{"compound": "amorphous SiO2 surface with a coverage of 4.1 OH/nm²", "system": "etch step (*O)2SiF2 + HCl(g) + NH3(g) → (*O)SiClF2 + *OH + NH3(g) (HCl breaking the Si-O back bond, with NH3 as the proton's relay; once the site has reacted with 1 HF), Si site with initial bond lengths Si-F 1.57, 1.58 Å and Si-O 1.60, 1.61 Å, breaking the 1.61 Å bond, 1.45 nm² cell", "method": "RPBE//r²SCAN+rVV10", "remark": "r2SCAN+rVV10 missed its lab check on barriers; a higher saddle may lie on the way; one patch of a glass that a learned potential made; one site of one small amorphous model; the saddle covers only a later part of the step; the surface is metastable, as it has a lower form", "saddle-point energy relative to the separated-reactant asymptote [eV]": -0.04}
{"compound": "O interstitial near the interface of noncrystalline SiO2 on noncrystalline InGaZnO4 (model 2)", "system": "0.4 Å from interface 2 in a-SiO2, bonded to 2 O for q = +2 and to 1 Si + 2 Zn for q = -2", "method": "HSE06", "remark": "one site in one model; includes a wider rearrangement of the stack; this method missed its lab check", "(0/-1) charge transition level above the VBM of amorphous InGaZnO4 [eV]": 1.50, "trap level (0/-1) below EC of a-InGaZnO4 [eV]": 1.13, "(0/-1) charge transition level above the VBM of amorphous SiO2 [eV]": 2.25, "trap level (0/-1) below EC of a-SiO2 [eV]": 5.22}
{"compound": "[Fe(C3H4N2)(H2O)5]³⁺/[Fe(C3H4N2)(H2O)5]²⁺ redox couple in water", "system": "ligand, in any protonation state: pyrazole", "method": "ωB97M-V/SMD//B3LYP-D4 with no outer waters and a literature proton hydration energy", "remark": "this method missed its lab check; the method's mean absolute error on like measurements is 0.49 V", "standard electrode potential vs SHE [V]": 1.87}
{"compound": "gaseous InMe(OSiMe3)", "system": "name: methyl(trimethylsiloxo)indium", "method": "G0W0@ωB97X-D3(BJ)//ωB97X-D3(BJ)", "remark": "not checked against measurements", "electron binding energy of occupied level 7, numbered downward from the highest with degenerate levels taken together [eV]": 12.9, "electron binding energy of occupied level 8, numbered downward from the highest with degenerate levels taken together [eV]": 13.3, "electron binding energy of occupied level 9, numbered downward from the highest with degenerate levels taken together [eV]": 13.6, "electron binding energy of occupied level 10, numbered downward from the highest with degenerate levels taken together [eV]": 14.2, "electron binding energy of occupied level 11, numbered downward from the highest with degenerate levels taken together [eV]": 15.6, "electron binding energy of occupied level 12, numbered downward from the highest with degenerate levels taken together [eV]": 21.7}
{"compound": "β-Si3N4(0001) with 6.0 NH2 and 6.0 NH per nm²", "system": "recoil ejection of N from the surface, kick along the outward normal to the N atom, which has 3 N-Si bonds to the surface and lies 2.10 Å below the highest atom, 1.50 nm² cell at 0 K", "method": "r²SCAN", "remark": "on a coarse k-mesh that may miss the band edges", "calculated energy gap of the slab prior to the recoil event [eV]": 4.03}
{"compound": "amorphous multicomponent oxide with In, Ga and Zn cations in a mole ratio of 5:1:3", "system": "O atom (neighbours In at 2.07 Å (which has 5 O), In at 2.18 Å (6 O), In at 2.23 Å (5 O), In at 2.47 Å (6 O)), pristine, quenched model 6, 1 eV broadening, energies calibrated against the measured ZnO peak", "method": "r²SCAN with half a core hole", "remark": "such values missed their lab check; a learned potential made the glass", "energy of the 5th of 5 peaks in the oxygen K-edge X-ray absorption spectrum [eV]": 546.6}
{"compound": "monoclinic hafnium oxide", "system": "complex formed by an In substitutional on Hf and a H interstitial defect (In(Hf)–H(i)), μ_tot(q = -1) = 1 μB, μ_tot(q = -2) = 0 μB, q = -1 in a metastable atomic configuration", "method": "r²SCAN", "remark": "one charge is never the lowest (negative U); the pair isn't bound at some charges; the host also self-traps holes; such values missed their lab check", "free-to-bound emission linewidth at 0 K (hole capture in charge state -2) [eV]": 0.51}
{"compound": "bare Si(001)-2×1", "system": "band of the rock of GeH3 bonded to Si (mixed with the motion of the slab's own bonds; 2 modes per cell) at the reacting site after the step GeH4(g) → GeH3* + H* (at the two atoms of one dimer (bare Si and bare Sn)), 2.4 nm² supercell", "method": "r²SCAN+rVV10", "remark": "the product may have lower forms", "portion of the band attributable to the stated motion [%]": 78}
{"compound": "wurtzite GaN", "space_group": "P63mc", "system": "Mg on Ga's site next to Zn on Ga's site, charge -1, spin 1/2, about C1 symmetry, nucleus: Ga with 4 N at 1.92 to 1.95 Å, 1.92 Å from the atom with the most spin, mean of 2 alike", "method": "HSE06", "remark": "the isotropic part lacks core polarization", "principal value of A(⁶⁹Ga) closest to zero [MHz]": -88.4, "gallium-69 hyperfine parameter along the principal axis of second-strongest coupling [MHz]": -89.0, "⁶⁹Ga principal hyperfine coupling constant (largest in magnitude) [MHz]": -93.8}
{"compound": "bilayer of PtSSe (Se-Pt-S from the bottom) on PtSSe (S-Pt-Se from the bottom) sliding from AbC AcB to AbC BaC stacking", "system": "atomic planes listed from the bottom, A/B/C for anions and a/b/c for cations", "method": "r²SCAN+rVV10", "remark": "this method missed its lab check", "shear soliton width (Frenkel-Kontorova model) [nm]": 3.44}
{"compound": "Ti (titanium)", "space_group": "P63/mmc", "system": "isolated [10-10] wire in vacuum, 0.42 nm in diameter,, 4-atom repeat unit", "method": "r²SCAN", "fraction of bulk bonds broken in the ideal cut (bond cutoff 3.45 Å) [%]": 67, "fraction of undercoordinated atoms in the ideal bulk-cut structure [%]": 100}
{"compound": "beta-gallium oxide", "space_group": "C2/m", "system": "complex formed by a Ca substitutional on Ga and a vacancy on the O sublattice (Ca(Ga)–V(O)), CN(O site) = 3 Ga at 1.91 Å on average, CN(Ga site) = 6 O at 2.00 Å on average, total moment 1 μ_B in the +2 charge state and 0 μ_B in the +1 charge state, using the metastable structure of the +2 charge state", "method": "HISS", "remark": "such values missed their lab check", "E(q = +2, Req of q = +1) − E(q = +2, Req of q = +2) [eV]": 1.34, "Huang–Rhys S of the final charge state +2 after a vertical transition at the geometry of charge state +1": 41, "ħω_eff, charge state q = +2, along the +2/+1 configuration coordinate [meV]": 28, "E(q = +1, Req of q = +2) − E(q = +1, Req of q = +1) [eV]": 1.51, "Huang–Rhys S of the final charge state +1 after a vertical transition at the geometry of charge state +2": 42, "ħω_eff, charge state q = +1, along the +2/+1 configuration coordinate [meV]": 32}
{"compound": "amorphous ternary oxide containing indium and gallium in a mole ratio of 1 to 2", "system": "Ga atom (bonded to 4 O; 3.65 Å from the defect) at interstitial H (charge +1; as a hydroxyl; nearest metals Ga at 2.4 Å, Ga at 2.4 Å, Ga at 3.0 Å, Ga at 3.1 Å and In at 3.4 Å)", "method": "r²SCAN", "remark": "not checked against measurements; a learned potential made the glass; without the cell's charged background, about 0.2 eV higher per unit of positive charge; with the core hole its sign may differ", "initial-state chemical shift of the Ga 1s binding energy from its mean in the defect-free film [eV]": -0.20, "initial-state Ga 1s core-level shift (CLS) from the same atom's binding energy in the pristine structure [eV]": 0.15}
{"compound": "MgO (magnesium oxide)", "system": "complex formed by a Ti substitutional on Mg and a vacancy on the Mg sublattice (Ti(Mg)–V(Mg)), charge +2, spin 1, about C2v symmetry, nucleus: Mg with 6 O at 2.00 to 2.24 Å, 2.24 Å from the atom with the most spin, mean of 2 alike", "method": "HSE06", "remark": "HSE06, which gave the structure, may spread the hole too far", "²⁵Mg quadrupolar coupling constant CQ [MHz]": 5.59, "electric field gradient asymmetry parameter": 0.09, "Voronoi spin population of the atom [electrons]": 0.007, "integrated s spin density inside the atomic PAW sphere [electrons]": -0.002, "PAW-sphere p spin population of the atom [electrons]": 0.001, "integrated d spin density inside the atomic PAW sphere [electrons]": 0.002}
{"compound": "amorphous ternary oxide containing indium and gallium in a mole ratio of 2 to 1", "system": "O atom (bonded to 2 In and 1 Ga at 1.84 to 2.13 Å), quenched sample no. 7, free of defects", "method": "LAK on r²SCAN geometries", "remark": "such values missed their lab check; a learned potential made the glass", "C_Q(¹⁷O) [MHz]": 4.01}
{"compound": "the gas-phase reaction Hf(MeCp)2(CH3)2 + Si(O)(OSiH3)2 → Hf(OSi(OSiH3)2(cyclo[C(CH3)CHCHCHCH]))(MeCp)(CH3)2", "system": "second reactant: a molecular model of a silanone, which is an Si=O; surface modeled: silica", "method": "PBE0-D3(BJ)//ωB97X-D3(BJ)", "remark": "not checked against measurements; a lower saddle may exist", "activation enthalpy ΔH‡ at 298 K for the singlet pathway from isolated reactants [kJ/mol]": 16.0}